{"formula": "C36H38N4O2", "sg": "C2", "xc": "r2SCAN+SOC", "SOC-induced valence-band spin splitting [meV]": 0.00, "SOC-induced conduction-band spin splitting [meV]": 0.00}
{"formula": "CH4N2S", "sg": "Pmc21", "xc": "r2SCAN+SOC", "SOC-induced valence-band spin splitting [meV]": 0.00, "SOC-induced conduction-band spin splitting [meV]": 0.00}
{"formula": "BaAgAuS2", "sg": "Cmme", "xc": "r2SCAN+SOC", "SOC-induced valence-band spin splitting [meV]": 0.00, "valence-band spin-splitting coefficient α [eV Å]": 0.00, "SOC-induced conduction-band spin splitting [meV]": 0.00, "conduction band spin splitting parameter αc [eV Å]": 0.00}
{"formula": "KNaZnO2", "sg": "C2/c", "xc": "r2SCAN+SOC", "SOC-induced valence-band spin splitting [meV]": 0.00, "valence-band spin-splitting coefficient α [eV Å]": 0.00, "SOC-induced conduction-band spin splitting [meV]": 0.00, "conduction band spin splitting parameter αc [eV Å]": 0.00}
{"formula": "Cs3CeF7", "sg": "Cm", "xc": "r2SCAN+SOC", "SOC-induced valence-band spin splitting [meV]": 28, "SOC-induced conduction-band spin splitting [meV]": 1}
{"formula": "Cs3Tl2I3Br2", "sg": "I4/mmm", "xc": "r2SCAN+SOC", "SOC-induced valence-band spin splitting [meV]": 0.00, "valence-band spin-splitting coefficient α [eV Å]": 0.00, "SOC-induced conduction-band spin splitting [meV]": 0.00, "conduction band spin splitting parameter αc [eV Å]": 0.00}
{"formula": "Sn2GeSe3", "sg": "P3m1", "xc": "r2SCAN+SOC", "SOC-induced valence-band spin splitting [meV]": 110, "SOC-induced conduction-band spin splitting [meV]": 120}
{"formula": "TlAlW2O8", "sg": "P-3m1", "xc": "r2SCAN+SOC", "SOC-induced valence-band spin splitting [meV]": 0.00, "valence-band spin-splitting coefficient α [eV Å]": 0.00, "SOC-induced conduction-band spin splitting [meV]": 0.00, "conduction band spin splitting parameter αc [eV Å]": 0.00}